Simulation summary

According to r2SCAN molecular dynamics, the recoil ejection of O from the surface of amorphous SiO2 with 4.1 Si-CH3 per nm² (kick along the outward normal to the O atom, which has 2 O-Si bonds to the surface and lies 1.86 Å below the highest atom, 1.45 nm² cell at 0 K, one trajectory after a recoil of 10.5 eV) (remark: a learned potential made the glass) has a force pulling the O back (at 4.95 fs) of 6.85 eV/Å, a force pulling the O back (at 11.02 fs) of 7.03 eV/Å, a force pulling the O back (at 19.48 fs) of 3.82 eV/Å, a force pulling the O back (at 31.48 fs) of 1.21 eV/Å, a force pulling the O back (at 47.98 fs) of 0.38 eV/Å and a force pulling the O back (at 65.98 fs) of 0.11 eV/Å. According to r2SCAN molecular dynamics, the recoil ejection of O from the surface of initially bare TiN(100), then modified (N replaced by O: 2.8 per nm²) (kick along the outward normal to the O atom, which has 5 O-Ti bonds to the surface and lies 0.14 Å below the highest atom, 0.71 nm² cell at 0 K, one trajectory after a recoil of 9.485 eV) has a force pulling the O back (at 49.74 fs) of 0.67 eV/Å and a force pulling the O back (at 62.43 fs) of 0.41 eV/Å.